[rVV10] PbPtS3Te (P3m1): density of states within about 0.2 eV of the Fermi energy = 0.409 states/eV per atom, modulus of rigidity (Hill average) = 11.40 GPa, Hill-averaged Young's modulus = 31.32 GPa, elastic modulus C11 = 93.79 GPa, elastic modulus C12 = 46.50 GPa, elastic modulus C13 = 21.29 GPa
[r2SCAN] trigonal BaSi2, +2.4% uniaxial strain along [0001], other dimensions held: density of states within about 0.2 eV of the Fermi energy = 0.253 states/eV per atom, mean magnitude of the group velocity on the Fermi surface = 5.588 10⁵ m/s, σ_uniaxial (tensile > 0) = 1.888 GPa
[rSCAN] ZrNbFe2 (P4/mmm): density of states within about 0.2 eV of the Fermi energy = 0.812 states/eV per atom, mean magnitude of the group velocity on the Fermi surface = 3.757 10⁵ m/s, spin polarization P close to the Fermi level = 8.33 %, largest local magnetic moment (spin contribution) = 1.638 μB
[PBEsol] chalcopyrite CuTlTe2: density of states within about 0.2 eV of the Fermi energy = 0.125 states/eV per atom, modulus of rigidity (Hill average) = 17.04 GPa, Hill-averaged Young's modulus = 45.48 GPa, elastic modulus C11 = 59.44 GPa, elastic modulus C12 = 39.46 GPa, elastic modulus C13 = 38.48 GPa
[HSE06] TaCrSiC3 (P3m1): density of states within about 0.2 eV of the Fermi energy = 0.236 states/eV per atom, spin polarization P close to the Fermi level = -41.02 %, largest local magnetic moment (spin contribution) = 2.346 μB
[PBEsol] AlHf4N4 (I4/m), at 16 GPa: density of states within about 0.2 eV of the Fermi energy = 0.380 states/eV per atom
[PBEsol] In5N2P2As (R3m), +2.4% biaxial strain in the (0001) plane, other dimensions held: density of states within about 0.2 eV of the Fermi energy = 0.090 states/eV per atom, strain energy = 12.58 meV/atom, mean in-plane normal stress in the tension-positive convention = 3.657 GPa
[HSE06] SrLa (P4/nmm), on the lattice of CaLa: density of states within about 0.2 eV of the Fermi energy = 0.907 states/eV per atom
[WC] V6PtMg (Pm-3): density of states within about 0.2 eV of the Fermi energy = 1.300 states/eV per atom
[rVV10] Zr3S4Te2 (P-3m1): density of states within about 0.2 eV of the Fermi energy = 0.277 states/eV per atom, modulus of rigidity (Hill average) = 19.50 GPa, Hill-averaged Young's modulus = 49.02 GPa, elastic modulus C11 = 95.49 GPa, elastic modulus C12 = 22.03 GPa, elastic modulus C13 = 13.20 GPa
[HISS] CoGe (P6/mmm): density of states within about 0.2 eV of the Fermi energy = 0.204 states/eV per atom
[revTPSS] Ag2CdPbS2Se2 (Fmm2): density of states within about 0.2 eV of the Fermi energy = 0.126 states/eV per atom